TlCdBr3 (0 0 1) (No. 62)
functional: r2SCAN meta-GGA
semilocal electron affinity χ = E_vac − EC: 3.20 eV
semi-local DFT ionization potential (IP): 6.44 eV

O3-NaCrO2 (R-3m), (10-14) surface
functional: r2SCAN+rVV10
semilocal electron affinity χ = E_vac − EC: 0.89 eV
semi-local DFT ionization potential (IP): 3.81 eV

zircon-type CaCrO4 (1 0 0)
functional: r2SCAN meta-GGA
semilocal electron affinity χ = E_vac − EC: 5.18 eV
semi-local DFT ionization potential (IP): 7.91 eV

ordered As2Se0.75S2.25 (0 1 -1) (No. 2)
functional: r2SCAN+rVV10
semilocal electron affinity χ = E_vac − EC: 4.88 eV
semi-local DFT ionization potential (IP): 5.94 eV

wolframite InTaO4 (P2/c), (010) surface
functional: r2SCAN+rVV10
semilocal electron affinity χ = E_vac − EC: 3.00 eV
semi-local DFT ionization potential (IP): 7.29 eV

ordered InSb0.5P0.5 (1 1 0) (No. 122)
functional: r2SCAN+rVV10
semilocal electron affinity χ = E_vac − EC: 4.27 eV
semi-local DFT ionization potential (IP): 4.96 eV

Cu2CdGeS4 (0 1 0) (No. 7)
functional: r2SCAN+rVV10
semilocal electron affinity χ = E_vac − EC: 4.27 eV
semi-local DFT ionization potential (IP): 5.10 eV

Hg(OH)F (0 1 0) (No. 19)
functional: r2SCAN+rVV10
semilocal electron affinity χ = E_vac − EC: 5.36 eV
semi-local DFT ionization potential (IP): 6.93 eV

CaInO2Cl (C2/m), (001) surface
functional: r2SCAN+rVV10
semilocal electron affinity χ = E_vac − EC: 3.00 eV
semi-local DFT ionization potential (IP): 6.45 eV

GaCrTeO6 (P42nm), (110) surface
functional: r2SCAN+rVV10
semilocal electron affinity χ = E_vac − EC: 5.13 eV
semi-local DFT ionization potential (IP): 7.00 eV

Ga3AlO6 (R-3), (0001) surface
functional: r2SCAN+rVV10
semilocal electron affinity χ = E_vac − EC: 2.69 eV
semi-local DFT ionization potential (IP): 6.93 eV

La2MgNiO6 (R-3), (11-20) surface
functional: r2SCAN+U+rVV10
semilocal electron affinity χ = E_vac − EC: 5.06 eV
semi-local DFT ionization potential (IP): 6.73 eV

orthorhombic ZnSiN2 (Pna21), (100) surface
functional: r2SCAN meta-GGA
semilocal electron affinity χ = E_vac − EC: 2.54 eV
semi-local DFT ionization potential (IP): 6.41 eV

InSeS (1 0 2) (No. 14)
functional: r2SCAN+rVV10
semilocal electron affinity χ = E_vac − EC: 4.61 eV
semi-local DFT ionization potential (IP): 6.08 eV

Cu2BeSiTe4 (2 1 1) (No. 121)
functional: r2SCAN+rVV10
semilocal electron affinity χ = E_vac − EC: 4.23 eV
semi-local DFT ionization potential (IP): 4.54 eV

Cu2CdSiSeS3 (0 0 1) (No. 8)
functional: r2SCAN+rVV10
semilocal electron affinity χ = E_vac − EC: 3.71 eV
semi-local DFT ionization potential (IP): 4.98 eV